First-principles data

With r2SCAN, we obtain for ScMg2Au2Zn2 in R-3m a states at Fermi level with spin-orbit coupling of 0.38 per eV per atom.
With r2SCAN, we obtain for CaAgAuSi2 in I-4m2 a plasma frequency of 5.61 eV, a rms Fermi velocity of 9.49 ×10⁵ m/s, a resistivity times mean free path of 15.0 ×10⁻¹⁶ Ω m², a lowest plasma frequency of 5.26 eV, a highest plasma frequency of 6.25 eV and a resistivity times mean free path along best axis of 12.4 ×10⁻¹⁶ Ω m².
With r2SCAN, we obtain for LaY2Co6 in P6/mmm a bulk modulus of 98 GPa.
Calculations on BaU2S5 in P21/c with r2SCAN yield an electron mass (at 6° from c) of 5.6 m_e and an electron mass (along b) of 16 m_e.
With HSE06, we obtain for SrCuScTeS2 in Cmcm a calculated least direct gap of 1.03 eV, a calculated band gap with spin-orbit coupling of 0.95 eV and a calculated least direct gap with spin-orbit coupling of 0.96 eV.
Calculations on ScZr3C2Te2 in P3m1 with r2SCAN yield an interband ε2 (3 eV) of 9.7 and an interband ε2 (5 eV) of 10.
With r2SCAN, we obtain for ordered Zr0.5Ti0.5Si2 in Amm2 a volume of 15 Å³/atom.
Calculations on Ba2BiScTi2O9 in Cmmm with r2SCAN yield a hole mass (along c) of 1.9 m_e, a hole mass (along b) of 2.0 m_e and a hole mass (along a) of 2.0 m_e.
With r2SCAN, we obtain for LaIr2Ga5 in Immm a reflectance (450 nm) of 48 %, a reflectance (550 nm) of 51 %, a reflectance (633 nm) of 55 % and a reflectance (650 nm) of 55 %.
Calculations on NiIrZn2 in P4/mmm with r2SCAN (remark: metallic, and in good metals electrons carry most of the heat) yield an electronic thermal conductivity by Wiedemann Franz at 300 K of 160 W/(m K), a bulk over shear modulus of 2.39, a longitudinal sound speed of 5.00 km/s, a transverse sound speed of 2.59 km/s, a mean sound speed of 2.90 km/s, a Debye temperature of 370 K and a minimum lattice thermal conductivity of 1.0 W/(m K).
Calculations on V2F7 in C2/c with r2SCAN+U yield an electrons per atom (filled shells, V 3d) of 2.8, a band centre from the valence band top (filled shells, V 3d) of -3.31 eV, an electrons per atom (filled shells, F 2p) of 5.5 and a band centre from the valence band top (filled shells, F 2p) of -4.58 eV.
Calculations on KYbMo2O8 in Pbcn with r2SCAN yield an electrons per atom (filled shells, Mo 4d) of 3.4, a band centre from the valence band top (filled shells, Mo 4d) of -4.00 eV, an electrons per atom (filled shells, O 2p) of 4.8 and a band centre from the valence band top (filled shells, O 2p) of -2.28 eV.